{"formula": "noncrystalline SiO₂ surface with 4.1 OH per 100 Å²", "case": "etch step (*O)3SiF + HF(g) + MeOH(g) → (*O)2SiF2 + *OH + CH3OH(g) (HF breaking the Si-O back bond, with MeOH as the proton's relay), central Si with r(Si–F) = 1.58 Å and r(Si–O) = 1.60, 1.61, 1.63 Å before reaction, scissile bond 1.63 Å, A_cell = 1.45 nm²", "xc": "r²SCAN+rVV10", "remark": "one patch of a glass that a learned potential made; one site of one small amorphous model; the reference surface relaxed to a lower form; the surface is metastable, as it has a lower form", "final-state length of the newly formed Si–F bond [Å]": 1.58, "final-state length of the newly formed O–H bond [Å]": 0.97}